Simulation summary

zinc-blende GaAs (F-43m), Mg on Ga's site next to O on As's site, charge 0, Cs symmetry, local vibrational mode: the 4th highest of 4; r²SCAN (remark: may lie within the host's longitudinal optical band); share of the mode's kinetic energy (on a Ga 1.97 Å from the defect's O, the lower in share of 2 such): 0.03; angle of the motion from a ⟨111⟩ direction (for the defect's Mg): 26 degrees
4H-silicon carbide (P63mc, #186), Cl at the C position next to an O interstitial (Cl_C–O_i), 4H polytype, charge 0, Cs symmetry, local vibrational mode: the only one found about its light atoms; r²SCAN; share of the mode's kinetic energy (on the defect's O): 0.45; share of the mode's kinetic energy (on a nearby C, the higher in share of 2 such): 0.21; share of the mode's kinetic energy (on a nearby C, the lower in share of 2 such): 0.21; share of the mode's kinetic energy (on a Si 1.69 Å from the defect's O, the higher in share of 2 such): 0.03; share of the mode's kinetic energy (on a Si 1.69 Å from the defect's O, the lower in share of 2 such): 0.03; angle of the motion from the c axis (for the defect's O): 90 degrees
ferroelectric orthorhombic hafnium oxide, Si at the Hf position next to an O self-interstitial (Si_Hf–O_i), charge +2, at a 3-fold site of O, C1 symmetry, local vibrational mode: the 3rd highest of 4; r²SCAN; share of the mode's kinetic energy (on an O 1.66 Å from the defect's Si, the higher in share of 2 such): 0.30; share of the mode's kinetic energy (on an O 1.66 Å from the defect's Si, the lower in share of 2 such): 0.23; share of the mode's kinetic energy (on the defect's Si): 0.21; share of the mode's kinetic energy (on an O 1.46 Å from the defect's O): 0.07; share of the mode's kinetic energy (on the defect's O with the shorter distance to its nearest O): 0.06; share of the mode's kinetic energy (on an O 1.72 Å from the defect's Si): 0.05
2H-molybdenum disulfide, C at the S position next to Se at the S position (CS–SeS), 2H polytype, at the measured lattice, charge 0, C3v symmetry, local vibrational mode: the highest of 3, 2-fold degenerate; r²SCAN; share of the mode's kinetic energy (on the defect's C): 0.93; share of the mode's kinetic energy (on a Mo 2.01 Å from the defect's C, the higher in share of 2 such): 0.02; share of the mode's kinetic energy (on a Mo 2.01 Å from the defect's C, the lower in share of 2 such): 0.02; share of the mode's kinetic energy (on a Mo 2.02 Å from the defect's C): 0.02
ZB indium phosphide, Mg at the In position next to a H interstitial (Mg_In–H_i), charge 0, C3v symmetry, local vibrational mode: the 3rd highest of 8, 2-fold degenerate; r²SCAN (remark: the cell may be too small); share of the mode's kinetic energy (on the defect's H): 0.35; share of the mode's kinetic energy (on a P 1.41 Å from the defect's H): 0.22; share of the mode's kinetic energy (on the defect's Mg): 0.14; share of the mode's kinetic energy (on a P 2.46 Å from the defect's Mg, the highest in share of 3 such): 0.07; share of the mode's kinetic energy (on a P 2.46 Å from the defect's Mg, the 2nd highest in share of 3 such): 0.07; share of the mode's kinetic energy (on a P 2.46 Å from the defect's Mg, the 3rd highest in share of 3 such): 0.07
cubic Y2O3 (Ia-3), Hf on Y's site next to Si on Y's site, charge 0, C1 symmetry, local vibrational mode: the 3rd highest of 3; r²SCAN; share of the mode's kinetic energy (on an O 1.71 Å from the defect's Si): 0.40; share of the mode's kinetic energy (on an O 1.70 Å from the defect's Si, the higher in share of 2 such): 0.24; share of the mode's kinetic energy (on the defect's Si): 0.21; share of the mode's kinetic energy (on an O 1.70 Å from the defect's Si, the lower in share of 2 such): 0.06; angle of the motion from a ⟨110⟩ direction (for the defect's Si): 20 degrees
hexagonal gallium nitride, B at the Ga position next to Be at the Ga position (BGa–BeGa), charge 0, Cs symmetry, local vibrational mode: the 9th highest of 11, in a phonon gap; r²SCAN; share of the mode's kinetic energy (on an N 1.71 Å from the defect's Be): 0.05; share of the mode's kinetic energy (on an N 1.70 Å from the defect's Be): 0.04; angle of the motion from the c axis (for the defect's Be): 8 degrees
cubic aluminum arsenide, O at the As position next to an Al vacancy (OAs–VAl), charge 0, C3v symmetry, local vibrational mode: the 4th highest of 5, in a phonon gap; r²SCAN (remark: the ground state's spin is unsure); share of the mode's kinetic energy (on the defect's O): 0.52; share of the mode's kinetic energy (on an Al 1.92 Å from the defect's O, the highest in share of 3 such): 0.07; share of the mode's kinetic energy (on an Al 1.92 Å from the defect's O, the 2nd highest in share of 3 such): 0.07; share of the mode's kinetic energy (on an Al 1.92 Å from the defect's O, the 3rd highest in share of 3 such): 0.07; share of the mode's kinetic energy (on a nearby As): 0.06; angle of the motion from a ⟨111⟩ direction (for the defect's O): 0 degrees